Calculated properties

r2SCAN predicts that B trapped at a vacancy of Ti in TiC (Fm-3m) (B next to 4 C, host C displaced off the lattice sites) has a B LVM energy (lowest of 3 modes, fixed host) of 56 meV, an intermediate ħω of the three localized B modes in a rigid host lattice of 68 meV and an energy of the highest of the three local vibrational modes of B in a frozen host lattice of 100 meV.
r2SCAN gives the bound B–vacancy pair, with the vacancy on the Ti site, in TiSi (#62) (3 Si and 6 Ti around the B atom, Si of the host moved out of lattice position) a B LVM energy (lowest of 3 modes, fixed host) of 47 meV, an intermediate ħω of the three localized B modes in a rigid host lattice of 60 meV and an energy of the highest of the three local vibrational modes of B in a frozen host lattice of 76 meV.